Calculated properties

We ran r²SCAN+U on Ca2GdMoO6 in P21/c and found that its magnetic moment at the Gd site is 6.84 μ_B and its magnetic moment at the Mo site is 0.54 μ_B.
When Fe4Rh5Pd2 in C2/m is calculated with r²SCAN, the magnetic moment at the Pd site is 0.38 μ_B.